DFT results

When the gas-phase dissociative electron attachment e⁻ + InH(NEt2) → InH + NEt2⁻ is calculated with r2SCAN-D4//ωB97X-D3(BJ) (remark: not checked against measurements), the Eth (thermochemical, 0 K) is 0.48 eV.

We ran CCSD(T)//ωB97X-D3(BJ) on the gas-phase dissociative ionization e⁻ + Hf(NMe2) → Hf + NMe2⁺ + 2 e⁻ (remark: not checked against measurements; an atom's spin-orbit lowering may be too small; a ground state's spin is unsure; the ion is taken intact, though it has a lower isomer) and found that its Eth (thermochemical, 0 K) is 12.96 eV.

When the gas-phase dissociative electron attachment e⁻ + AlCpH2 → AlCpH + H⁻ is calculated with ωB97M-V//ωB97X-D3(BJ) (remark: not checked against measurements), the Eth (thermochemical, 0 K) is 2.64 eV.

We ran PBE0-D3(BJ)//ωB97X-D3(BJ) on the gas-phase ion-pair formation e⁻ + TiCpF3 → TiF3⁻ + Cp⁺ + e⁻ (remark: not checked against measurements) and found that its Eth (thermochemical, 0 K) is 10.41 eV.

We ran CCSD(T)//ωB97X-D3(BJ) on the gas-phase dissociative electron attachment e⁻ + In(NMe3) → In⁻ + NMe3 (remark: not checked against measurements; an atom's spin-orbit lowering may be too small) and found that its Eth (thermochemical, 0 K) is 0.09 eV.

When the gas-phase dissociative ionization e⁻ + RhCp(CO)(PMe3) → RhCp(CO)⁺ + PMe3 + 2 e⁻ is calculated with PBE0-D3(BJ)//ωB97X-D3(BJ) (remark: not checked against measurements), the Eth (thermochemical, 0 K) is 9.41 eV.

We ran PBE0-D3(BJ)//ωB97X-D3(BJ) on the gas-phase dissociative electron attachment e⁻ + 1,4-C6H4F2 → C6H3F2 (SMILES Fc1[c]cc(F)cc1) + H⁻ (parent molecule: 1,4-difluorobenzene) (remark: not checked against measurements) and found that its Eth (thermochemical, 0 K) is 4.19 eV.

We ran B2GP-PLYP-D3(BJ)//ωB97X-D3(BJ) on the gas-phase ion-pair formation e⁻ + MoCp(CO)3 → Mo(CO)3⁺ + Cp⁻ + e⁻ (remark: not checked against measurements) and found that its Eth (thermochemical, 0 K) is 10.46 eV.

We ran PBE0-D3(BJ)//ωB97X-D3(BJ) on the gas-phase ion-pair formation e⁻ + Au(PH3) → Au⁻ + PH3⁺ + e⁻ (remark: not checked against measurements) and found that its Eth (thermochemical, 0 K) is 8.59 eV.

We ran B2GP-PLYP-D3(BJ)//ωB97X-D3(BJ) on the gas-phase dissociative electron attachment e⁻ + ZnMe(Me-amd) → ZnMe⁻ + Me-amd (Me-amd: N,N'-dimethylacetamidinato) (remark: not checked against measurements) and found that its Eth (thermochemical, 0 K) is 3.01 eV.

When dissociative electron attachment to gas-phase TeBr(NH2) forming NH2⁻ and TeBr is calculated with B2GP-PLYP-D3(BJ)//ωB97X-D3(BJ) (remark: not checked against measurements), the Eth (thermochemical, 0 K) is 1.61 eV.

We ran CCSD(T)//ωB97X-D3(BJ) on the gas-phase dissociative electron attachment e⁻ + Au(PF3) → Au⁻ + PF3 (remark: not checked against measurements) and found that its Eth (thermochemical, 0 K) is -1.53 eV.